First-principles data

harmonic transition-state theory on r2SCAN+rVV10//rev-vdW-DF2 run on conversion of adsorbed Ru(acac)2(CO)₂ into adsorbed Ru(acac)2(CO) plus adsorbed CO on Ru(10-15) covered beforehand with 8.9 H per nm², 1.69 nm² cell, acac: acetylacetonate (remark: the same calculation in rev-vdW-DF2 missed its lab check on clean surfaces' barriers; any barrier to entering the layer is left out; may be too fast, as any rise to the separated fragments isn't counted) finished: log10 of the reactive sticking probability at 300 °C, assuming no blocking by the layer = 0.0
harmonic transition-state theory on rev-vdW-DF2 run on the reaction Ir(EtCp)(CO)2* → Ir(CO)2* + (EtCp)* on Ir(111) precovered with 1.9 (EtCp) per nm², 1.61 nm² cell (remark: this method missed its lab check on clean surfaces' barriers; the barrier may be too high, as the path starts above the reactants' lowest state; may be too fast, as any rise to the separated fragments isn't counted) finished: log10 of the reactive sticking probability at 300 °C, assuming no blocking by the layer = 0.0
harmonic transition-state theory on optB88-vdW//rev-vdW-DF2 run on reaction MoHCp(CO)3* → MoHCp(CO)2* + CO* on Mo(110) precovered with 1.7 (Cp) per nm², lateral cell area: 1.75 nm² (remark: the same calculation in rev-vdW-DF2 missed its lab check on clean surfaces' barriers; an earlier saddle may be higher; may be too fast, as any rise to the separated fragments isn't counted) finished: log10 of the reactive sticking probability at 300 °C, assuming no blocking by the layer = 0.0
harmonic transition-state theory on RPBE//rev-vdW-DF2 run on CH₃OH* decomposition to CH₂OH* and H* on the (211) face of rhodium carrying 1.7 acetylacetonate groups per square nanometer, 1.78 nm² cell, acac: acetylacetonate (remark: the barrier may be too high, as the path starts above the reactants' lowest state; any barrier to entering the layer is left out) finished: log10 of the reactive sticking probability at 300 °C, assuming no blocking by the layer = -6.2